| crystal | case | method | remark | quadrupole coupling C_Q of ⁷¹Ga [MHz] |
|---|---|---|---|---|
| amorphous oxide of Ga and Zn in the atomic ratio 1:1 | Ga atom (bonded to 4 O; 3.14 Å from the defect) at an O vacancy with one H 2.5 Å away (charge -1; as H on metal; the missing O was bonded to 1 Ga and 2 Zn; the metals nearest to the vacant site are Ga at 1.6 Å, Zn at 1.7 Å, Zn at 2.2 Å, Ga at 2.9 Å and Ga at 3.3 Å) | LAK on r2SCAN geometries | such values missed their lab check; a learned potential made the glass; metals trap two of the electrons | 19.5 |